Formula	Case	Functional	Remark	Result
CH3N(CH2)CH2CH2N(CH3)CH3* → CH3N(CH3)CH2CH2NCH3* + CH2* on Al-terminated NiAl(100)	-	rev-vdW-DF2	this method missed its lab check; the program warned about an electronic state	ETS − EIS, with the adsorbed reactant as initial state 1.00 eV
the reaction CH3CH(CH3)NC(CH2)NCH(CH3)CH3* → CH3CH(CH3)NC(CH)NCH(CH3)CH3* + H* on Co/Si-terminated CoSi2(110)	-	r²SCAN+rVV10//rev-vdW-DF2	the same calculation in rev-vdW-DF2 missed its lab check	ETS − EIS, with the adsorbed reactant as initial state 0.70 eV
the reaction HfF2* → HfF* + F* on Si-terminated HfSi(210) (axes b < c < a)	-	optB88-vdW//rev-vdW-DF2	the same calculation in rev-vdW-DF2 missed its lab check; the barrier may be too low, as DFT didn't follow the whole path	ETS − EIS, with the adsorbed reactant as initial state 1.63 eV
CH2C* → CHC* + H* over the clean Al-terminated D023-ZrAl3(110) surface	-	RPBE//rev-vdW-DF2	-	ETS − EIS, with the adsorbed reactant as initial state 1.26 eV
H2* dissociation to 2 H* on NH/Ir(111) at a coverage of 7.8 NH/nm²	surface cell area 1.03 nm²	RPBE//rev-vdW-DF2	the layer rearranges into a lower form than its reference; the layer has a lower arrangement that the search missed; the barrier may be too high, as the path starts above the reactants' lowest state; counts from the reactant's rearranged layer; the top may be too high, as its layer is in a higher form than the reactant's; the saddle is mainly another motion than the bond's breaking	ETS − EIS, with the adsorbed reactant as initial state 0.60 eV
reaction Mo(PF3)6* → Mo(PF3)5* + PF3* on Si-terminated tetragonal MoSi2(112) precovered with 1.8 PF3 per nm²	surface cell area 1.65 nm²	r²SCAN+rVV10//rev-vdW-DF2	the same calculation in rev-vdW-DF2 missed its lab check on clean surfaces' barriers; the layer rearranges into a lower form than its reference; counts from the reactant's rearranged layer	ETS − EIS, with the adsorbed reactant as initial state 1.31 eV
Mo(CH2CHCHCH2)3* → Mo(CH2CHCHCH2)2(CH2CHCHCH)* + H* on Mo(110) with 11.4 × 10¹⁴ H atoms/cm² present beforehand	surface cell area 1.75 nm²	r²SCAN+rVV10//rev-vdW-DF2	the same calculation in rev-vdW-DF2 missed its lab check on clean surfaces' barriers; the barrier may be far too high, as the path may not begin at the reactant's lowest pose	ETS − EIS, with the adsorbed reactant as initial state 1.19 eV; transition-state energy referenced to the vapor-phase reactant -2.55 eV
reaction Al(dmap)I* → Al(dmap)* + I* on Al/Cu-terminated θ-CuAl2(101)	dmap: 1-dimethylamino-2-propoxide	optB88-vdW//rev-vdW-DF2	the same calculation in rev-vdW-DF2 missed its lab check	ETS − EIS, with the adsorbed reactant as initial state 0.32 eV
reaction Ru(chd)(CO)3* → Ru(cyclo[CH2CHCHCHCHCH])(CO)3* + H* on Al-terminated RuAl(100) precovered with 22.3 Ru per nm²	1.61 nm² cell, chd: 1,3-cyclohexadiene	RPBE//rev-vdW-DF2	the surface itself rearranges; may include the slab's own magnetism; the layer rearranges into a higher form than its reference, and a lower one may exist; an adsorbate's ring lies on the surface, and has nearly left its metal; it may split as it lands; the program warned about an electronic state; the search may have missed a lower arrangement of the layer; further bonds break past the saddle	ETS − EIS, with the adsorbed reactant as initial state 0.56 eV
Ru(acac)2(CO)2* → Ru(acac)(CO)2* + acac* on Ru(0001) with 12.6 Si nm⁻² preadsorbed	1.59 nm² cell, acac: acetylacetonate	rev-vdW-DF2	this method missed its lab check on clean surfaces' barriers; the surface itself rearranges; an adsorbed state may be short-lived; the layer has a lower arrangement that the search missed; the search may have missed a lower arrangement of the layer; the path may rise further; only an estimate, as no saddle converged	ETS − EIS, with the adsorbed reactant as initial state 0.84 eV
transfer of one iodine atom from AlI3* to the surface, leaving AlI2*, on F-modified IrAl(110) (Al/Ir-terminated, 9.8 preadsorbed F/nm²)	surface cell area 1.02 nm²	r²SCAN+rVV10//rev-vdW-DF2	the same calculation in rev-vdW-DF2 missed its lab check on clean surfaces' barriers; the surface itself rearranges; the layer rearranges into a higher form than its reference, and a lower one may exist; an adsorbate has partly split; it may split as it lands; a ligand has nearly left the adsorbed molecule; the layer has a lower arrangement that the search missed; the barrier may be too high, as the path starts above the reactants' lowest state; the saddle has no imaginary mode on a rigid slab; the search may have missed a lower arrangement of the layer; may include a further rebuilding of the surface	ETS − EIS, with the adsorbed reactant as initial state 0.36 eV
reaction Ti(N(CH3)2)2Cl2* → Ti(N(CH3)2)Cl2* + N(CH3)2* on Al-terminated γ-TiAl(110) precovered with 5.8 C2H5 per nm²	surface cell area 1.37 nm²	optB88-vdW//rev-vdW-DF2	the same calculation in rev-vdW-DF2 missed its lab check on clean surfaces' barriers; the surface itself rearranges; the layer rearranges into a higher form than its reference, and a lower one may exist; may include a further rebuilding of the surface; only an estimate, as no saddle converged	ETS − EIS, with the adsorbed reactant as initial state 3.24 eV; transition-state energy referenced to the vapor-phase reactant 2.43 eV
the reaction HF* → F* + H* on Si-terminated Mo3Si(110) precovered with 8.9 F per nm²	1.35 nm² cell	rev-vdW-DF2	this method missed its lab check on clean surfaces' barriers; the surface itself rearranges	ETS − EIS, with the adsorbed reactant as initial state 0.95 eV; reverse activation barrier from the separately adsorbed products 1.37 eV
the reaction H2O2* → 2 OH* on Rh(111) precovered with 3.0 PF3 per nm²	1.01 nm² cell	rev-vdW-DF2	this method missed its lab check on clean surfaces' barriers	ETS − EIS, with the adsorbed reactant as initial state 0.09 eV; reverse activation barrier from the separately adsorbed products 2.90 eV
reaction Hf(HCl)Cp2NCl* → HfCp2NCl* + HCl* on Hf/N-terminated HfN(100)	-	optB88-vdW//rev-vdW-DF2	the same calculation in rev-vdW-DF2 missed its lab check; a reactant or product has no intact minimum	ETS − EIS, with the adsorbed reactant as initial state 0.00 eV
the reaction NH3* → NH2* + H* on Si-terminated Mo5Si3(110)	-	r²SCAN+rVV10//rev-vdW-DF2	the same calculation in rev-vdW-DF2 missed its lab check	ETS − EIS, with the adsorbed reactant as initial state 0.93 eV; transition-state energy referenced to the vapor-phase reactant -0.08 eV